Computed values

Calculations on the reaction IrCp(CO)* → Ir(Cp)* + CO* on Ir(100) with harmonic transition-state theory on rev-vdW-DF2 (remark: this method missed its lab check on barriers; an earlier saddle may be higher) yield a log10 of the site-normalized backward rate constant in s⁻¹ at unit coverages, 300 °C of 4.9. Calculations on the reaction SiH2Cl2* → SiHCl2* + H* on Ni/Si-terminated NiSi(111) precovered with 1.3 iPr-amd per nm² (1.54 nm² cell, iPr-amd: N,N'-diisopropylacetamidinate) with harmonic transition-state theory on RPBE//rev-vdW-DF2 (remark: the saddle is mainly another motion than the bond's breaking) yield a log10 of the site-normalized backward rate constant in s⁻¹ at unit coverages, 300 °C of 2.7 and a log10 of the reactive uptake coefficient at 300 °C, excluding site blocking by the layer of -11.8. Calculations on the reaction Al(CH3CH(CH2)CH3)3Cl* + RuCl(CO)3* → Al(CH3CH(CH2)CH3)2Cl* + Ru(CH3CH(CH2)CH3)Cl(CO)3* on Al/Ru-terminated RuAl(110) with harmonic transition-state theory on RPBE//rev-vdW-DF2 (remark: a ligand is bound by another atom than usual; a much lower path may exist) yield a log10 of the site-normalized backward rate constant in s⁻¹ at unit coverages, 300 °C of -9.0. Calculations on c-[C(C(CH2)(CH3))CHCHC(CH3)(O)CHCH]* → c-[C(C(CH)(CH3))CHCHC(CH3)(O)CHCH]* + H* on Ru(10-11) with harmonic transition-state theory on rev-vdW-DF2 (remark: this method missed its lab check on barriers) yield a log10 of the site-normalized backward rate constant in s⁻¹ at unit coverages, 300 °C of 5.5. Calculations on the reaction SiH2Cl2* → SiH2Cl* + Cl* on Ru/Si-terminated CsCl-type RuSi(110) precovered with 14.4 Si per nm² (0.97 nm² cell) with harmonic transition-state theory on RPBE//rev-vdW-DF2 (remark: the surface itself rearranges) yield a log10 of the site-normalized backward rate constant in s⁻¹ at unit coverages, 300 °C of -2.4. Calculations on SiH2I2(ads) → SiHI2(ads) + H(ads) on Ni-terminated δ-Ni2Si(100) (axes b < a < c), Cl-precovered at 5.7 nm⁻² (1.05 nm² cell) with harmonic transition-state theory on r2SCAN+rVV10//rev-vdW-DF2 (remark: the same calculation in rev-vdW-DF2 missed its lab check on clean surfaces' barriers) yield a log10 of the site-normalized backward rate constant in s⁻¹ at unit coverages, 300 °C of 6.0 and a log10 of the reactive uptake coefficient at 300 °C, excluding site blocking by the layer of 0.0. Calculations on BH3* + F* → BH2* + HF* on Rh(111) predosed to 11.9 F per nm² (1.01 nm² cell) with harmonic transition-state theory on r2SCAN+rVV10//rev-vdW-DF2 (remark: the same calculation in rev-vdW-DF2 missed its lab check on clean surfaces' barriers; an adsorbed state may be short-lived; only an estimate, as no saddle converged; the slab's lower magnetic state isn't used) yield a log10 of the site-normalized backward rate constant in s⁻¹ at unit coverages, 300 °C of -8.2. With harmonic transition-state theory on RPBE//rev-vdW-DF2, we obtain for the reaction Ni(dmap)2* → Ni(dmap)* + dmap* on Al-terminated NiAl(100) (dmap: 1-dimethylamino-2-propoxide) a log10 of the site-normalized backward rate constant in s⁻¹ at unit coverages, 300 °C of 3.2 and a log₁₀ of the surface reaction probability per collision from the gas phase at 300 °C of 0.0. Calculations on the reaction Hf(CH3O)(MeCp)2N* → Hf(MeCp)2N* + CH3O* on Hf/N-terminated HfN(100) with harmonic transition-state theory on optB88-vdW//rev-vdW-DF2 (remark: the same calculation in rev-vdW-DF2 missed its lab check on barriers; an adsorbate's ring lies on the surface, and has nearly left its metal) yield a log10 of the site-normalized backward rate constant in s⁻¹ at unit coverages, 300 °C of 1.4.